crystal  space group  system  method  remark  surface energy [J/m²]
CoIn6Bi2  No. 189  (10-10) facet, 6.9 Å thin film  DFT-LDA  doubtful: it includes the strain energy of another functional's geometry  0.48